DFT results

We ran r2SCAN molecular dynamics on the recoil ejection of S from the surface of S-for-O substituted monoclinic HfO2(-111) at 0.8 atoms/nm², from an initially bare slab (individual trajectory of sulfur recoiling perpendicularly outward from the very top of the slab, initial kinetic energy 8.819 eV, 3 S–Hf bonds to the surface, 0 K, 1.31 nm² cell) and found that its restoring force on the sulfur atom at t = 91.91 fs is 0.34 eV/Å.